Calculated properties

[TASK on r2SCAN+rVV10 geometries] 2H-MoS2 (P63/mmc) substitutionally doped with bromine to 7.7×10²⁰ cm⁻³ (2.08% of the sulfur sites), bulk layered crystal, periodic array of neutral dopants, at the undoped r2SCAN+rVV10 lattice, site symmetry 3m, no spin-orbit coupling (remark: not checked against measurements; another form is close in energy, and other methods may prefer it; its carriers are neither clearly free nor bound): calculated mean energy of the majority-spin in-gap impurity band above the valence band maximum = 1.08 eV, calculated lower edge of the spin-up (majority) impurity band in the bandgap relative to EV = 0.88 eV, calculated upper limit of the majority-spin band of impurity gap states above the valence-band maximum (VBM) = 1.17 eV, filling fraction of the dopant-induced majority-spin band in the gap = 49 %, Br-projected weight of the in-gap impurity band (majority spin) = 8 %, contribution of the atoms neighboring Br to the majority-spin in-gap impurity band = 60 %
[r2SCAN-D4/SMD//B3LYP-D4] water attack on the SiN_x model cluster SiF3-NHSiH3 in the aqueous phase with rupture of the Si–N bond, 6 further explicit waters, in pure water, associative path (remark: this method missed its lab check; the change with temperature is unreliable; rough, as its top isn't a saddle; ωB97M-V's Si-N barriers are far below those from measured etch rates): common logarithm of the transition-state theory (TST) rate per bond per second in pure water at 80 °C = 8.1, common logarithm of the transition-state theory (TST) rate per bond per second in pure water at 160 °C = 7.7
[r2SCAN molecular dynamics] initially adsorbate-free Al(111) slab with F added at an areal density of 14.5 nm⁻², recoil ejection of AlF from the surface, kick along the outward normal to the group AlF as a whole, which has 1 Al-Al and 4 Al-F bonds to the surface and whose Al lies 1.46 Å below the highest atom, 0.83 nm² cell at 0 K, one trajectory after a recoil of 8.315 eV, the departing fragment being the kicked atoms with any ligands that hung on them, less any that have broken away: E_kin,n of the outgoing fragment at 134.68 fs = 0.64 eV, E_kin,n of the outgoing fragment at 170.64 fs = 0.40 eV, E_kin,n of the outgoing fragment at 222.94 fs = 0.15 eV
[r²SCAN] V_Si near the SiO2/Si0.5Ge0.5(001) interface (Si0.5Ge0.5 strain-relaxed), 3.3 Å into the Si0.5Ge0.5 from interface 2, at a site bonded to 2 Ge + 2 Si (remark: one site in one model; a nearby site is lower; a lower state of another sort isn't counted; includes a wider rearrangement of the stack; the same calculation in HSE06 missed its lab check): 0/-1 CTL relative to the Si0.5Ge0.5 VBM = 0.08 eV
[GGA-PBEsol] low-cristobalite SiO2(101) (single-silanol coverage: 4.9 nm⁻²), band of the symmetric C-H stretch of CH3 bonded to C (3 modes per cell) at the reacting site after the step O-H* + Hf(OEt)4 → O-Hf(OEt)3* + EtOH, 1.6 nm² cell (remark: the product may have lower forms): average length of the stretching bonds = 1.103 Å
[r2SCAN+rVV10] amorphous InGaZnO4 slab bearing 6.9 OH per square nanometer of surface, band of the Ti-Cl stretch of Cl bonded to Ti (mixed with the Ti-O stretch of OH bonded to Ga and Ti; the higher in wavenumber of 2 such; one mode per cell) at the reacting site after the step O-H* + TiCl4 → O-TiCl3* + HCl, 1.2 nm² cell (remark: not checked against measurements; one small patch, and a learned potential made the glass; the product may have lower forms): per-cell infrared absorption intensity for light polarized normal to the surface = 16 km/mol
[HSE06 ΔSCF on r2SCAN+rVV10 geometries] bare monoclinic HfO2(-111), O atom (in C9H21O3Ti; bonded to C and Ti, and to Hf of the surface; one of 2 alike) of the adsorbed product of the step Ti(OiPr)4 → Ti(OiPr)3* + OiPr*, coverage 0.76 per nm² (remark: its lab check passed, but had no case like this; the product may have lower forms): O 1s binding energy (referenced to the vacuum level of the adsorbate-free surface, calibrated to one measured line) = 536.93 eV, O 1s relative binding energy (substrate line set to zero) = 1.44 eV
[DFT-LDA] polar orthorhombic (Pca21) HfO2 with Y on 6.25% of the cation sites and V on 6.25% of the cation sites, stress-free, one quasi-random Hf28Y2V2O64 cell, single domain, axis 1 the long one and 3 along the polarization as counted from fluorite (remark: not checked against measurements): e31 = -2.61 C m⁻², e32 = -2.08 C m⁻², e15 = -0.29 C m⁻², e24 = 0.54 C m⁻²
[r2SCAN-D4/SMD//B3LYP-D4] the aqueous cleavage of the Si-N bond of Si(NHSiH3)3-NH2 (a cluster model of silicon nitride) by H3PO4 with H3O⁺, 3 further explicit waters, etchant at 1 mol/L, its parts already together, associative path (remark: this method missed its lab check): relative free energy of the product complex (PC) at 25 °C, with the sum of the isolated reactants set to zero = -84.8 kJ/mol
[r²SCAN] quartz-type germanium dioxide, complex of a Ge vacancy and P replacing Ge, in its lowest form at each charge (remark: depends on the cell's size; not checked against measurements): defect relaxation volume in charge state -1 at EF = E_VBM = -36.4 Å³, relaxation volume in charge state -1 with the Fermi level at the conduction band minimum = -43.1 Å³, formation energy shift per percent of tensile biaxial (001) strain, q = -1, at EF = EV = 167 meV/%, strain sensitivity of the defect formation energy under [100] uniaxial tensile stress, signed minimum over orientations (q = -1, Fermi level at VBM) = -40 meV/%, max. dE_f/dε over orientations (uniaxial stress ∥ [100], tensile ε > 0, q = -1, EF = E_VBM) = 146 meV/%
[r²SCAN] hexagonal tantalum aluminum carbide Ta2AlC (P63/mmc), Zn replacing Ta (remark: not checked against measurements): solution energy of Zn relative to bulk Zn and bulk Ta = 2.68 eV
[rev-vdW-DF2] RhCl(PF3)2(ads) → Rh(PF3)2(ads) + Cl(ads) on Rh(211) at an Al precoverage of 5.6 nm⁻², 1.78 nm² cell (remark: this method missed its lab check on clean surfaces' barriers; the clean surface's value is doubtful): ΔΔE_TS (covered − clean, each vs. gas phase) = 0.29 eV